First-principles data

crystal, symmetry, functional, result
strontium bismuth hydride (Sr₂BiH), P4/nmm, r2SCAN shifted to the HSE06 gap + spin-orbit coupling, ordinary refractive index at 589 nm 3.78; refractive index nc at 589 nm 3.85
C₁₈H₃₈N₄O₇, C2, r2SCAN+rVV10 shifted to the HSE06 gap, "refractive index n along [010] at λ = 589 nm 1.56; real part of the refractive index at 589 nm with the electric field 26° off the a axis 1.57; n (λ = 589 nm, E at 23° to c) 1.61"
SrZnVF6, P312, r2SCAN+U shifted to the HSE06 gap, ordinary refractive index at 589 nm 1.49; refractive index nc at 589 nm 1.48
rubidium silver chloride (Rb₂AgCl₇), C2/m, r2SCAN+rVV10 shifted to the HSE06 gap, RI at 589 nm (close to the ab-plane normal) 2.10; real part of the refractive index at 589 nm with the electric field 6° off the a axis 2.36; refractive index n along [010] at λ = 589 nm 2.87
Pb4Pt2Sb2O13, Imm2, r2SCAN shifted to the HSE06 gap, refractive index along the a axis at 589 nm 2.77; refractive index n along [010] at λ = 589 nm 2.65; refractive index nc at 589 nm 2.70
Cu(BF4)F, C2/c, r2SCAN shifted to the HSE06 gap, refractive index along a* (λ = 589 nm) 1.36; refractive index n along [010] at λ = 589 nm 1.38; refractive index nc at 589 nm 1.45
C₁₀H₁₄N₈O₅, Pmmn, r2SCAN+rVV10 shifted to the HSE06 gap, refractive index along the a axis at 589 nm 1.74; refractive index n along [010] at λ = 589 nm 1.70; refractive index nc at 589 nm 1.66
Ba₄Sb₂O₉, P6₃/m, r2SCAN shifted to the HSE06 gap, ordinary refractive index at 589 nm 1.88; refractive index nc at 589 nm 1.86